Simulation summary

- MFM capacitor at V = 0 (film: Pca21 Hf₀.₅Zr₀.₅O₂ (001), both electrodes: TiN (111) with Ti termination), 8 cation planes thick, ordered alloy, rock-salt TiN strained to fit the film, abrupt single-domain model, polarization counted from cubic fluorite, with 1/2 O added and 1/2 H added for each outermost cation at its top interface, polarized toward the top interface: PBEsol on r2SCAN+rVV10 geometries (remark: not checked against measurements; the reference film became distorted at an interface) shift of the top interface's electron barrier from the stoichiometric interface's 0.60 eV